Computed values

HSEsol gives Sn2Ge13Si in Cm, #8 a density of states within about 0.4 eV of the Fermi level of 0.025 states/eV per atom.

DFT (PBEsol) gives TiNb2Cu in P4mm, #99 (remark: without LO-TO splitting) a top optical phonon of 266 cm⁻¹.

HSEsol gives a (110)-oriented Ti3Ru2Cu surface in P4/mmm, #123 (8.6 Å slab) (remark: doubtful: it includes the strain energy of another functional's geometry) a surface energy of 2.6 J/m².

HSE06 hybrid DFT gives a substitutional phosphorus impurity at the indium site in Bi2Te3-type In2Te3 (1 of 14 replaced) (remark: doubtful: it includes the strain energy of another functional's geometry) a substitution energy of 0.4 eV.